When Ni5Cu7 [P3m1, #156] is calculated with HSE06 hybrid DFT, the electronic density of states near the Fermi level (within about 0.4 eV) is 0.269 states/eV per atom, the near-EF spin polarization is -17.36 % and the maximum atom-resolved spin moment is 1.081 μB. When a neutral Se vacancy (VSe) (next to 6 La) in CaLa3Se4 [Pm-3m, #221] (32-atom cell) is calculated with GGA-PBEsol, the electronic density of states near the Fermi level (within about 0.4 eV) is 0.547 states/eV per atom.